Calculated properties

* rhombohedral Mg2Cd2Se3Te [R3m, rhombohedral], Bi_{Te}, sublattice concentration 1/4: DFT (PBEsol) (remark: doubtful: the moment doesn't fit the electron count, so bands are partly filled on this k-mesh) calculated E_gap (HOMO-LUMO) 0.000 eV
* tetragonal In2Ga2BAs5 [I-4m2, tetragonal], Bi_{As} (next to 4 Ga), sublattice concentration 1/25: DFT (r2SCAN) calculated E_gap (HOMO-LUMO) 0.070 eV
* monoclinic Cd3Hg3S2Te4 [Pm, monoclinic], Cl_{Te} (site 2 of 4), sublattice concentration 1/8: DFT (r2SCAN) calculated E_gap (HOMO-LUMO) 0.000 eV
* cubic Hf6In2S [Fm-3m, cubic], Sn_{In}, sublattice concentration 1/8: AM05 calculated E_gap (HOMO-LUMO) 0.000 eV